ZnN₂H₄Se in P2₁, Cd substituting for Zn, sublattice concentration 1/4
functional: GGA-PBEsol
ΔE_sub: 0.42 eV

Cd2ZnS2Se in I-4m2, (100) surface, 4.1 Å film
functional: PBE0@PBE
valence band maximum below the vacuum level: 6.64 eV

H2CdO2 in P-3m1, sheet, 4 layers
functional: DFT-LDA
calculated direct gap E_g,dir: 1.737 eV

PbSnSeTe in R3m, neutral Pb vacancy, 28-atom supercell
functional: GGA-PBE
average outward displacement of the defect's nearest neighbors: 0.107 Å
maximum atomic displacement in the host lattice: 0.224 Å